Within LC-ωPBE-D3(BJ)/SMD//B3LYP-D4, the SiON wet-etch step in which H3PO4 cleaves the Si-O bond of the model cluster SiF3-OSi(NH2)3 in water (associative pathway, 3 additional explicit waters, etchant concentration 1 mol/L) (remark: this method missed its lab check) is found to have a Gibbs energy of the reactant complex relative to the separated reactants (25 °C) of -6.4 kJ/mol, a Gibbs energy of the first intermediate relative to the separated reactants (adduct, 25 °C) of -33.4 kJ/mol, a Gibbs energy of the second transition state relative to the separated reactants (Si-O forms, 25 °C) of -9.6 kJ/mol, a Gibbs energy of the second intermediate relative to the separated reactants (adduct, 25 °C) of -37.4 kJ/mol, a Gibbs energy of the third transition state relative to the separated reactants (2 H transfers, 25 °C) of -33.2 kJ/mol and a Gibbs energy of the third intermediate relative to the separated reactants (adduct, 25 °C) of -41.2 kJ/mol.
Within ωB97M-V/C-PCM//B3LYP-D4, water attack on cluster-modeled AlN (AlF2(H2O)-NHAl(OH)2(H2O)) with Al-N bond rupture in aqueous solution (+3 explicit H2O, pure H2O, hydrolysis) (remark: this method missed its lab check; includes the metal's uptake of water; the metal may hold too few waters; forms with a further bridge, which can be much lower, were left out) is found to have a Gibbs energy of the reactant complex relative to the separated reactants (25 °C) of -30.2 kJ/mol, a Gibbs energy of the transition state relative to the separated reactants (Al-N breaks, 25 °C) of 24.5 kJ/mol and a Gibbs energy of the product complex relative to the separated reactants (25 °C) of -68.7 kJ/mol.
cleavage of the indium-nitrogen (In-N) bond of the InN model cluster InF2(H2O)-NHIn(OH)2(H2O) by H2O2 in water, the O-O bond of H2O2 remaining whole (3 additional explicit waters, etchant concentration 1 mol/L, via initial coordination of the entering group to the metal) was studied in LC-ωPBE-D3(BJ)/SMD//B3LYP-D4 (remark: this method missed its lab check; includes the metal's uptake of water; the metal may hold too few waters; forms with a further bridge, which can be much lower, were left out), where its Gibbs energy of the reactant complex relative to the separated reactants (25 °C) equals -41.4 kJ/mol, its Gibbs energy of the first transition state relative to the separated reactants (In-O forms, 25 °C) equals -14.5 kJ/mol, its Gibbs energy of the intermediate relative to the separated reactants (with the bond whole and a new group other than water on the metal, 25 °C) equals -37.1 kJ/mol, its Gibbs energy of the second transition state relative to the separated reactants (In-N breaks and 2 H transfers, 25 °C) equals 30.9 kJ/mol and its Gibbs energy of the product complex relative to the separated reactants (25 °C) equals -51.2 kJ/mol.
Within LC-ωPBE-D3(BJ)/SMD//B3LYP-D4, the aqueous cleavage of the Ti-N bond of Ti(OH)3-NHTi(OH)3 (a cluster model of the oxidised surface of a nitride of Ti) by NH2OH (by its O) (3 additional explicit waters, etchant concentration 1 mol/L, via initial coordination of the entering group to the metal) (remark: this method missed its lab check; includes the metal's uptake of water; the metal may hold too few waters; forms with a further bridge, which can be much lower, were left out) is found to have a Gibbs energy of the reactant complex relative to the separated reactants (25 °C) of -28.6 kJ/mol, a Gibbs energy of the first transition state relative to the separated reactants (Ti-O forms and H transfer, 25 °C) of -15.5 kJ/mol and a Gibbs energy of the intermediate relative to the separated reactants (with the bond whole and a new group other than water on the metal, 25 °C) of -34.8 kJ/mol.
the aqueous cleavage of the Si-C bond of Si(OH)2-CH2 in the ring Si(OH)2CH2(SiH2CH2) (a cluster model of SiC or SiCO) by water (3 additional explicit water molecules, pure water, direct pathway without an adduct) was studied in LC-ωPBE-D3(BJ)/SMD//B3LYP-D4 (remark: this method missed its lab check), where its Gibbs energy of the reactant complex relative to the separated reactants (25 °C) equals 15.4 kJ/mol, its Gibbs energy of the transition state relative to the separated reactants (Si-O forms, Si-C breaks and 4 H transfers, 25 °C) equals 132.4 kJ/mol and its Gibbs energy of the product complex relative to the separated reactants (25 °C) equals -144.9 kJ/mol.
Within r2SCAN-D4/SMD//B3LYP-D4, H2O2/HCl-mediated oxidation of the Ge-Ge bond of Ge(GeH3)2(OH)-GeH3 (cluster model for Ge) in water (3 additional explicit water molecules, 1 M preassociated etchant, single-step oxidation) (remark: this method missed its lab check) is found to have a Gibbs energy of the reactant complex relative to the separated reactants (25 °C) of 3.2 kJ/mol, a Gibbs energy of the transition state relative to the separated reactants (2 Ge-O bonds form, Ge-Ge breaks and O-O breaks, 25 °C) of 115.8 kJ/mol and a Gibbs energy of the product complex relative to the separated reactants (25 °C) of -357.2 kJ/mol.
Within LC-ωPBE-D3(BJ)/SMD//B3LYP-D4, the aqueous cleavage of the Hf-O bond of Hf(OH)3-OSi(OH)3 (a cluster model of a silicate of Hf) by F⁻ (3 further explicit waters, etchant at 1 mol/L, a path on which the metal first binds the new group) (remark: this method missed its lab check; includes the metal's uptake of water; the metal may hold too few waters; forms with a further bridge, which can be much lower, were left out) is found to have a Gibbs energy of the reactant complex relative to the separated reactants (25 °C) of -46.2 kJ/mol and a Gibbs energy of the first transition state relative to the separated reactants (Hf-F forms, 25 °C) of -4.6 kJ/mol.
Within PBE0-D3(BJ)/SMD//B3LYP-D4, the aqueous cleavage of the Si-N bond of Si(NHSiH3)2(NH2)-NH2 (a cluster model of silicon nitride) by HF with HCl (3 further explicit waters, etchant at 1 mol/L, its parts already together, associative path) (remark: this method missed its lab check) is found to have a Gibbs energy of the reactant complex relative to the separated reactants (25 °C) of -34.6 kJ/mol, a Gibbs energy of the first transition state relative to the separated reactants (Si-F forms, 25 °C) of -11.9 kJ/mol, a Gibbs energy of the intermediate relative to the separated reactants (adduct, 25 °C) of -108.3 kJ/mol, a Gibbs energy of the second transition state relative to the separated reactants (Si-N breaks, 25 °C) of -51.6 kJ/mol and a Gibbs energy of the product complex relative to the separated reactants (25 °C) of -142.3 kJ/mol.
Within LC-ωPBE-D3(BJ)/SMD//B3LYP-D4, aqueous-phase Si-N cleavage by HF + H3PO4 in Si(NH2)(OH)2-NH2 (SiN cluster model) (1 M pre-complexed etchant, +3 explicit H2O, associative route) (remark: this method missed its lab check) is found to have a Gibbs energy of the reactant complex relative to the separated reactants (25 °C) of -12.2 kJ/mol, a Gibbs energy of the first transition state relative to the separated reactants (Si-O forms, 25 °C) of -2.5 kJ/mol, a Gibbs energy of the first intermediate relative to the separated reactants (adduct, 25 °C) of -82.3 kJ/mol, a Gibbs energy of the second transition state relative to the separated reactants (Si-F forms and 2 H transfers, 25 °C) of -34.9 kJ/mol, a Gibbs energy of the second intermediate relative to the separated reactants (adduct, 25 °C) of -104.8 kJ/mol and a Gibbs energy of the third transition state relative to the separated reactants (Si-O breaks, 25 °C) of -44.8 kJ/mol.
Ge–O scission in Ge(OH)3-OH by HF(aq) (associative pathway, 3 additional explicit waters, etchant concentration 1 mol/L) was studied in DLPNO-CCSD(T)/CBS//B3LYP-D4 plus ωB97M-V/SMD solvation (remark: this method missed its lab check), where its Gibbs energy of the reactant complex relative to the separated reactants (25 °C) equals 20.4 kJ/mol, its Gibbs energy of the second intermediate relative to the separated reactants (adduct, 25 °C) equals 14.3 kJ/mol and its Gibbs energy of the product complex relative to the separated reactants (25 °C) equals 8.5 kJ/mol.
Within PBE0-D3(BJ)/SMD//B3LYP-D4, the aqueous cleavage of the Ge-Si bond of GeH2(OH)-SiH3 (a cluster model of SiGe) by acid hydrolysis with H3O⁺ (3 further explicit waters, etchant at 1 mol/L, direct path with no adduct) (remark: this method missed its lab check; probably too high, as the hydronium must stay beside the bond) is found to have a Gibbs energy of the reactant complex relative to the separated reactants (25 °C) of 14.2 kJ/mol, a Gibbs energy of the transition state relative to the separated reactants (Ge-O forms, Ge-Si breaks and 4 H transfers, 25 °C) of 191.3 kJ/mol and a Gibbs energy of the product complex relative to the separated reactants (25 °C) of 11.6 kJ/mol.
the aqueous cleavage of the Ga-O bond of Ga(OH)2(H2O)-OSn(OH)3 (a cluster model of an oxide of In, Ga, Zn or Sn, such as IGZO or ITO) by HF with H3O⁺ (extra explicit H2O: 3, etchant: 1 mol/L, preassociated, pathway: metal binds incoming ligand first) was studied in r2SCAN-D4/SMD//B3LYP-D4 (remark: this method missed its lab check; includes the metal's uptake of water; the metal may hold too few waters; forms with a further bridge, which can be much lower, were left out), where its Gibbs energy of the reactant complex relative to the separated reactants (25 °C) equals -113.1 kJ/mol, its Gibbs energy of the first transition state relative to the separated reactants (Ga-F forms and 2 H transfers, 25 °C) equals -86.9 kJ/mol, its Gibbs energy of the intermediate relative to the separated reactants (with the bond whole and a new group other than water on the metal, 25 °C) equals -135.9 kJ/mol, its Gibbs energy of the second transition state relative to the separated reactants (Ga-O breaks and H transfer, 25 °C) equals -87.4 kJ/mol and its Gibbs energy of the product complex relative to the separated reactants (25 °C) equals -120.1 kJ/mol.
F⁻-induced Si–O bond scission in the SiO2 model cluster Si(OH)2F-OSiH3 in water (no further explicit waters, etchant at 1 mol/L, associative path) was studied in LC-ωPBE-D3(BJ)/SMD//B3LYP-D4 (remark: this method missed its lab check; with so few waters the separated reactants lie too high, so the etchant seems too reactive), where its Gibbs energy of the reactant complex relative to the separated reactants (25 °C) equals -47.5 kJ/mol, its Gibbs energy of the first transition state relative to the separated reactants (Si-F forms, 25 °C) equals -24.2 kJ/mol, its Gibbs energy of the intermediate relative to the separated reactants (adduct, 25 °C) equals -72.1 kJ/mol, its Gibbs energy of the second transition state relative to the separated reactants (Si-O breaks, 25 °C) equals 2.7 kJ/mol and its Gibbs energy of the product complex relative to the separated reactants (25 °C) equals -34.3 kJ/mol.
Within PBE0-D3(BJ)/SMD//B3LYP-D4, HF2⁻-mediated Sn–O bond scission in the SnO2 model cluster Sn(OH)3-OSn(OH)3 in water (6 additional explicit waters, etchant concentration 1 mol/L, via initial coordination of the entering group to the metal) (remark: this method missed its lab check; includes the metal's uptake of water; the metal may hold too few waters; forms with a further bridge, which can be much lower, were left out) is found to have a Gibbs energy of the reactant complex relative to the separated reactants (25 °C) of -106.5 kJ/mol, a Gibbs energy of the first transition state relative to the separated reactants (Sn-F forms and H transfer, 25 °C) of -60.6 kJ/mol, a Gibbs energy of the first intermediate relative to the separated reactants (with the bond whole and a new group other than water on the metal, 25 °C) of -115.8 kJ/mol, a Gibbs energy of the second transition state relative to the separated reactants (Sn-F forms, 25 °C) of -80.6 kJ/mol, a Gibbs energy of the second intermediate relative to the separated reactants (with the bond whole and a new group other than water on the metal, 25 °C) of -142.4 kJ/mol and a Gibbs energy of the third transition state relative to the separated reactants (H transfer, 25 °C) of -90.4 kJ/mol.
Within DLPNO-CCSD(T)/CBS//B3LYP-D4 plus ωB97M-V/SMD solvation, OH⁻-mediated Si–Ge bond scission in the SiGe model cluster Si(GeH3)(OH)2-GeH3 in water (no further explicit waters, etchant at 1 mol/L, associative path) (remark: this method missed its lab check; with so few waters the separated reactants lie too high, so the etchant seems too reactive) is found to have a Gibbs energy of the reactant complex relative to the separated reactants (25 °C) of -59.4 kJ/mol, a Gibbs energy of the first transition state relative to the separated reactants (Si-O forms and H transfer, 25 °C) of 2.4 kJ/mol, a Gibbs energy of the first intermediate relative to the separated reactants (adduct, 25 °C) of -55.5 kJ/mol, a Gibbs energy of the second intermediate relative to the separated reactants (with the bond broken and a new group on the center, 25 °C) of -94.1 kJ/mol, a Gibbs energy of the third transition state relative to the separated reactants (H transfer, 25 °C) of -74.1 kJ/mol and a Gibbs energy of the product complex relative to the separated reactants (25 °C) of -137.3 kJ/mol.
Within ωB97M-V/C-PCM//B3LYP-D4, the cleavage of the In–O bond by HCl in water for the InCl2(H2O)-OIn(OH)2(H2O) cluster model of In2O3 (extra explicit H2O: 3, etchant: 1 mol/L, preassociated, pathway: metal binds incoming ligand first) (remark: this method missed its lab check; includes the metal's uptake of water; the metal may hold too few waters; forms with a further bridge, which can be much lower, were left out) is found to have a Gibbs energy of the reactant complex relative to the separated reactants (25 °C) of -104.6 kJ/mol, a Gibbs energy of the first transition state relative to the separated reactants (In-Cl forms, 25 °C) of -108.0 kJ/mol, a Gibbs energy of the intermediate relative to the separated reactants (with the bond whole and a new group other than water on the metal, 25 °C) of -148.3 kJ/mol, a Gibbs energy of the second transition state relative to the separated reactants (In-O breaks, 25 °C) of -99.5 kJ/mol and a Gibbs energy of the product complex relative to the separated reactants (25 °C) of -102.2 kJ/mol.
the aqueous cleavage of the Si-N bond of Si(OSiH3)3-NHSiH3 (a cluster model of silicon oxynitride) by OH⁻ with N(CH3)4⁺ (3 further explicit waters, etchant at 1 mol/L, its parts already together, associative path) was studied in r2SCAN-D4/SMD//B3LYP-D4 (remark: this method missed its lab check), where its Gibbs energy of the reactant complex relative to the separated reactants (25 °C) equals 27.0 kJ/mol, its Gibbs energy of the first transition state relative to the separated reactants (Si-O forms, 25 °C) equals 36.2 kJ/mol, its Gibbs energy of the intermediate relative to the separated reactants (adduct, 25 °C) equals -6.4 kJ/mol, its Gibbs energy of the second transition state relative to the separated reactants (Si-N breaks and 2 H transfers, 25 °C) equals 33.9 kJ/mol and its Gibbs energy of the product complex relative to the separated reactants (25 °C) equals -44.4 kJ/mol.
the aqueous cleavage of the Ge-Ge bond of GeH-Ge at a corner of a ten-atom cage cut from germanium and capped with H, as on a (111) face (a cluster model of germanium) by F⁻ (3 further explicit waters, etchant at 1 mol/L, direct path with no adduct) was studied in ωB97M-V/SMD//B3LYP-D4 (remark: this method missed its lab check), where its Gibbs energy of the reactant complex relative to the separated reactants (25 °C) equals 29.2 kJ/mol, its Gibbs energy of the intermediate relative to the separated reactants (with the bond broken and a new group on the center, 25 °C) equals 131.4 kJ/mol, its Gibbs energy of the second transition state relative to the separated reactants (Ge-O forms and H transfer, 25 °C) equals 160.2 kJ/mol and its Gibbs energy of the product complex relative to the separated reactants (25 °C) equals 83.2 kJ/mol.
Within r2SCAN-D4/SMD//B3LYP-D4, the aqueous-phase hydrolysis of the In-O linkage by H3O⁺ in the In(OH)2(H2O)-OIn(OH)2(H2O) cluster representing In2O3 (extra explicit H2O: 3, etchant: 1 mol/L, reaction type: hydrolysis) (remark: this method missed its lab check; includes the metal's uptake of water; the metal may hold too few waters; forms with a further bridge, which can be much lower, were left out) is found to have a Gibbs energy of the reactant complex relative to the separated reactants (25 °C) of -102.0 kJ/mol, a Gibbs energy of the transition state relative to the separated reactants (In-O breaks, 25 °C) of -58.8 kJ/mol and a Gibbs energy of the product complex relative to the separated reactants (25 °C) of -74.1 kJ/mol.
Within ωB97M-V/SMD//B3LYP-D4, GeH(GeH3)2-GeH3 + H2O + H3O⁺ in water, Ge-Ge bond cleavage by acid hydrolysis (cluster model of germanium) (3 extra explicit H2O, [etchant] = 1 M, dissociative mechanism) (remark: this method missed its lab check) is found to have a Gibbs energy of the reactant complex relative to the separated reactants (25 °C) of 32.1 kJ/mol, a Gibbs energy of the first transition state relative to the separated reactants (Ge-Ge breaks and H transfer, 25 °C) of 193.0 kJ/mol, a Gibbs energy of the intermediate relative to the separated reactants (with the bond broken and nothing in its place, 25 °C) of 135.0 kJ/mol and a Gibbs energy of the product complex relative to the separated reactants (25 °C) of 48.6 kJ/mol.
Within ωB97M-V/SMD//B3LYP-D4, bond-breaking attack by aqueous HF, with H3O⁺ present, on the Ge–O bond of the Ge-silicate model cluster GeF3–OSi(OH)3 (1 M pre-complexed etchant, +3 explicit H2O, associative route) (remark: this method missed its lab check) is found to have a Gibbs energy of the reactant complex relative to the separated reactants (25 °C) of 21.2 kJ/mol, a Gibbs energy of the first intermediate relative to the separated reactants (adduct, 25 °C) of -18.3 kJ/mol, a Gibbs energy of the second transition state relative to the separated reactants (Ge-O forms, 25 °C) of -1.7 kJ/mol, a Gibbs energy of the second intermediate relative to the separated reactants (adduct, 25 °C) of -27.1 kJ/mol, a Gibbs energy of the third transition state relative to the separated reactants (H transfer, 25 °C) of -24.7 kJ/mol and a Gibbs energy of the third intermediate relative to the separated reactants (adduct, 25 °C) of -31.6 kJ/mol.
aqueous-phase rupture of the Ta–N linkage in TaO(OH)2-NHTaO(OH)2, a molecular model of surface-oxidised tantalum nitride, by H2O2 whose O–O bond stays unbroken (3 additional explicit waters, etchant concentration 1 mol/L, via initial coordination of the entering group to the metal) was studied in LC-ωPBE-D3(BJ)/SMD//B3LYP-D4 (remark: this method missed its lab check; includes the metal's uptake of water; the metal may hold too few waters; forms with a further bridge, which can be much lower, were left out), where its Gibbs energy of the reactant complex relative to the separated reactants (25 °C) equals -107.8 kJ/mol, its Gibbs energy of the first transition state relative to the separated reactants (Ta-O forms, 25 °C) equals -100.2 kJ/mol, its Gibbs energy of the first intermediate relative to the separated reactants (with the bond whole and a new group other than water on the metal, 25 °C) equals -118.8 kJ/mol, its Gibbs energy of the second intermediate relative to the separated reactants (with the bond whole and a new group other than water on the metal, 25 °C) equals -119.2 kJ/mol and its Gibbs energy of the third transition state relative to the separated reactants (Ta-N breaks, 25 °C) equals -75.8 kJ/mol.
Within ωB97M-V/C-PCM//B3LYP-D4, acid hydrolysis with H3O⁺ of the Si–H bond of Si(SiH3)2F–H, a Si cluster model, in water (associative pathway, 3 additional explicit waters, etchant concentration 1 mol/L) (remark: this method missed its lab check; probably too high, as the hydronium must stay beside the bond) is found to have a Gibbs energy of the reactant complex relative to the separated reactants (25 °C) of 44.4 kJ/mol, a Gibbs energy of the intermediate relative to the separated reactants (adduct, 25 °C) of 71.2 kJ/mol, a Gibbs energy of the second transition state relative to the separated reactants (Si-H breaks and 2 H transfers, 25 °C) of 117.4 kJ/mol and a Gibbs energy of the product complex relative to the separated reactants (25 °C) of -32.5 kJ/mol.
Within DLPNO-CCSD(T)/CBS//B3LYP-D4 plus ωB97M-V/SMD solvation, Si–H bond cleavage in SiH(OH)2-H by F⁻ in aqueous solution (associative pathway, 3 additional explicit waters, etchant concentration 1 mol/L) (remark: this method missed its lab check) is found to have a Gibbs energy of the reactant complex relative to the separated reactants (25 °C) of 20.8 kJ/mol, a Gibbs energy of the first transition state relative to the separated reactants (Si-F forms, 25 °C) of 50.4 kJ/mol, a Gibbs energy of the first intermediate relative to the separated reactants (adduct, 25 °C) of 31.4 kJ/mol, a Gibbs energy of the second transition state relative to the separated reactants (Si-H breaks, 25 °C) of 81.4 kJ/mol, a Gibbs energy of the second intermediate relative to the separated reactants (with the bond broken and a new group on the center, 25 °C) of 58.8 kJ/mol and a Gibbs energy of the product complex relative to the separated reactants (25 °C) of -64.0 kJ/mol.
the aqueous cleavage of the Si-C bond of Si(OH)3-CH2F (a cluster model of a low-k film, as made or after a plasma) by HF (3 further explicit waters, etchant at 1 mol/L, associative path) was studied in ωB97M-V/SMD//B3LYP-D4 (remark: this method missed its lab check), where its Gibbs energy of the reactant complex relative to the separated reactants (25 °C) equals 17.2 kJ/mol, its Gibbs energy of the first transition state relative to the separated reactants (Si-F forms and H transfer, 25 °C) equals 54.3 kJ/mol, its Gibbs energy of the intermediate relative to the separated reactants (adduct, 25 °C) equals 30.0 kJ/mol, its Gibbs energy of the second transition state relative to the separated reactants (Si-C breaks and H transfer, 25 °C) equals 147.7 kJ/mol and its Gibbs energy of the product complex relative to the separated reactants (25 °C) equals -111.8 kJ/mol.
Within r2SCAN-D4/SMD//B3LYP-D4, the aqueous oxidation of the Si-Si bond of SiH2-SiH2 in the ring SiH2(SiH2)5 (a cluster model of amorphous silicon) by H2O2 (stepwise oxidative pathway, 1 M etchant, 3 added explicit waters) (remark: this method missed its lab check) is found to have a Gibbs energy of the reactant complex relative to the separated reactants (25 °C) of 29.9 kJ/mol, a Gibbs energy of the intermediate relative to the separated reactants (adduct, 25 °C) of 89.5 kJ/mol, a Gibbs energy of the second transition state relative to the separated reactants (Si-O forms, Si-Si breaks, O-O breaks and H transfer, 25 °C) of 88.7 kJ/mol and a Gibbs energy of the product complex relative to the separated reactants (25 °C) of -441.4 kJ/mol.
Within LC-ωPBE-D3(BJ)/SMD//B3LYP-D4, the aqueous cleavage of the Si-Ge bond of SiH(GeH3)2-GeH3 (a cluster model of SiGe) by OH⁻ with N(CH3)4⁺ (3 further explicit waters, etchant at 1 mol/L, its parts already together, associative path) (remark: this method missed its lab check) is found to have a Gibbs energy of the reactant complex relative to the separated reactants (25 °C) of 23.9 kJ/mol, a Gibbs energy of the first transition state relative to the separated reactants (Si-O forms, 25 °C) of 53.1 kJ/mol, a Gibbs energy of the first intermediate relative to the separated reactants (adduct, 25 °C) of 37.6 kJ/mol, a Gibbs energy of the second intermediate relative to the separated reactants (with the bond broken and a new group on the center, 25 °C) of 31.4 kJ/mol, a Gibbs energy of the third transition state relative to the separated reactants (H transfer, 25 °C) of 37.5 kJ/mol and a Gibbs energy of the product complex relative to the separated reactants (25 °C) of -39.7 kJ/mol.
Within LC-ωPBE-D3(BJ)/SMD//B3LYP-D4, HF-induced Si–H bond rupture in SiH(OH)2-H in aqueous media (associative pathway, 3 additional explicit waters, etchant concentration 1 mol/L) (remark: this method missed its lab check) is found to have a Gibbs energy of the reactant complex relative to the separated reactants (25 °C) of 19.4 kJ/mol, a Gibbs energy of the first transition state relative to the separated reactants (Si-F forms and 2 H transfers, 25 °C) of 51.4 kJ/mol, a Gibbs energy of the intermediate relative to the separated reactants (adduct, 25 °C) of 44.6 kJ/mol, a Gibbs energy of the second transition state relative to the separated reactants (Si-H breaks and H transfer, 25 °C) of 70.3 kJ/mol and a Gibbs energy of the product complex relative to the separated reactants (25 °C) of -87.6 kJ/mol.
Within PBE0-D3(BJ)/SMD//B3LYP-D4, acid-promoted Si-C bond cleavage of SiF3-C6H5 by H3O⁺ in aqueous solution, a cluster model for as-deposited and plasma-treated low-k dielectrics (associative pathway, 3 additional explicit waters, etchant concentration 1 mol/L) (remark: this method missed its lab check; probably too high, as the hydronium must stay beside the bond) is found to have a Gibbs energy of the reactant complex relative to the separated reactants (25 °C) of 33.3 kJ/mol, a Gibbs energy of the first transition state relative to the separated reactants (Si-O forms, 25 °C) of 61.9 kJ/mol, a Gibbs energy of the intermediate relative to the separated reactants (adduct, 25 °C) of 57.2 kJ/mol, a Gibbs energy of the second transition state relative to the separated reactants (Si-C breaks and 2 H transfers, 25 °C) of 141.1 kJ/mol and a Gibbs energy of the product complex relative to the separated reactants (25 °C) of -41.6 kJ/mol.
the aqueous cleavage of the Si-O bond of Si(OH)2-O in the ring Si(OH)2O(SiH2O)2 (a cluster model of strained SiO2) by HF2⁻ with NH4⁺ (1 M pre-complexed etchant, +3 explicit H2O, associative route) was studied in LC-ωPBE-D3(BJ)/SMD//B3LYP-D4 (remark: this method missed its lab check), where its Gibbs energy of the reactant complex relative to the separated reactants (25 °C) equals 10.9 kJ/mol, its Gibbs energy of the first transition state relative to the separated reactants (Si-F forms and H transfer, 25 °C) equals 41.9 kJ/mol, its Gibbs energy of the intermediate relative to the separated reactants (adduct, 25 °C) equals 27.2 kJ/mol, its Gibbs energy of the second transition state relative to the separated reactants (Si-O breaks and 2 H transfers, 25 °C) equals 59.7 kJ/mol and its Gibbs energy of the product complex relative to the separated reactants (25 °C) equals 2.5 kJ/mol.
Within ωB97M-V/C-PCM//B3LYP-D4, the aqueous hydrolysis of the Si-N bond of Si(OSiH3)3-NHSiH3 (SiON cluster model) assisted by NH3 (associative pathway, 3 additional explicit waters, etchant concentration 1 mol/L) (remark: this method missed its lab check) is found to have a Gibbs energy of the reactant complex relative to the separated reactants (25 °C) of 34.6 kJ/mol, a Gibbs energy of the first transition state relative to the separated reactants (Si-O forms, 25 °C) of 57.7 kJ/mol, a Gibbs energy of the first intermediate relative to the separated reactants (adduct, 25 °C) of 53.0 kJ/mol, a Gibbs energy of the second intermediate relative to the separated reactants (adduct, 25 °C) of 36.1 kJ/mol, a Gibbs energy of the third transition state relative to the separated reactants (H transfer, 25 °C) of 67.3 kJ/mol and a Gibbs energy of the third intermediate relative to the separated reactants (adduct, 25 °C) of 26.4 kJ/mol.
Within r2SCAN-D4/SMD//B3LYP-D4, the aqueous oxidation of the Si-H bond of Si(OSiH3)2(SiH3)-H (a cluster model of silicon's native oxide) by H2O2 with F⁻ (1 mol dm⁻³ preassociated etchant, 3 further water molecules treated explicitly, oxidation in more than one elementary step) (remark: this method missed its lab check) is found to have a Gibbs energy of the reactant complex relative to the separated reactants (25 °C) of 32.1 kJ/mol, a Gibbs energy of the first transition state relative to the separated reactants (Si-O forms and H transfer, 25 °C) of 44.2 kJ/mol, a Gibbs energy of the intermediate relative to the separated reactants (adduct, 25 °C) of 37.7 kJ/mol, a Gibbs energy of the second transition state relative to the separated reactants (H-O forms, Si-H breaks, O-O breaks and H transfer, 25 °C) of 40.7 kJ/mol and a Gibbs energy of the product complex relative to the separated reactants (25 °C) of -435.9 kJ/mol.